DFT results

Crystal	Space group	Case	Theory	Remark	Result
Cd$_2$Hg$_5$Te$_7$	I$\bar{4}$m2, tetragonal	point defect V$_\text{Cd}$[0], 28-atom simulation cell	DFT (r2SCAN)	doubtful	net spin moment of the cell 0.005 μB
Nb$_8$TaAl$_3$Mo$_4$	Pm$\bar{3}$m, cubic	-	DFT (PBEsol)	-	calculated band gap 0.00 eV
CaAg$_2$Se$_2$	P$\bar{3}$m1, trigonal	point defect Bi$_\text{Ca}$, substituted fraction x = 1/6	DFT-LDA	doubtful: it includes the strain energy of another functional's geometry	substitution energy 4.75 eV
(101)-oriented CoNi$_5$ surface	P4/mmm, tetragonal	11.9 Å slab	BLYP	-	density of states within about 0.2 eV of the Fermi level 1.401 states/eV per atom; spin polarisation near the Fermi level -78.35 %; largest spin moment on one atom 1.795 μB
Co$_8$ZnCdSi$_6$	R3, rhombohedral	-	PET-OMat-S (machine-learned potential)	-	bulk modulus 182 GPa
lanthanum sesquisulfide	C2/m, monoclinic	point defect V$_\text{S}$[0] (site 2 of 2), 30-atom cell, La-rich growth conditions	hybrid DFT (HSE06)	doubtful: it includes the strain energy of another functional's geometry	formation energy 0.94 eV
(100)-oriented Sc$_3$GeN surface	P4/mbm, tetragonal	6.1 Å slab	hybrid DFT (HSE06)	-	work function 2.77 eV
manganese(II) oxide	R$\bar{3}$m, rhombohedral	point defect Bi$_\text{Mn}$, 1-in-14 doping, with -3.6% equibiaxial strain parallel to (0001)	DFT (PBEsol)	-	lattice constant a 3.033 Å; lattice constant c 7.904 Å; mean distance from the doped site to its 6 nearest neighbours 2.349 Å; change in volume per atom 4.024 %
FeRu3Co2Ni2	Fmm2	-	hybrid DFT (HSE06)	-	magnetic moment 1.62 μB per atom
Y2Sc3In3N8	Cmm2	neutral N vacancy (next to 3 In, 1 Sc and 2 Y), 32-atom cell, from the pure elements	PET-OMat-S (machine-learned potential)	-	formation energy 1.75 eV
Ir5Rh4	I4/mmm	-	HISS	-	density of states within about 0.2 eV of the Fermi level 0.689 states/eV per atom
Sc$_3$MnAl$_3$Si$_2$	P$\bar{6}$2m, hexagonal	-	DFT (PBEsol)	not the ground state	magnetic moment 0.14 μB per atom
chromium selenide bromide	P3m1, trigonal	point defect V$_\text{Cr}$[0], pure-element reservoirs, 27-atom supercell	r²SCAN+rVV10	doubtful	formation energy 3.64 eV
Bi$_2$Pd	Fm$\bar{3}$m, cubic	point defect Mg$_\text{Bi}$, substituted fraction x = 1/16	DFT (r2SCAN)	-	lattice constant a 6.770 Å; mean distance from the doped site to its 4 nearest neighbours 2.890 Å; change in volume per atom -1.591 %
(100)-oriented In$_3$Sn surface	I4/mmm, tetragonal	7.0 Å slab	hybrid DFT (HSE06)	-	work function 4.20 eV
Ba$_6$Ni$_5$O$_{15}$	R32, rhombohedral	point defect Y$_\text{Ba}$ (8-fold site), substituted fraction x = 1/6	M06-SX	-	calculated widest gap near the Fermi level 3.139 eV; calculated gap between filled and empty levels 3.139 eV; net spin moment of the cell 5 μB; largest spin moment on one atom 1.999 μB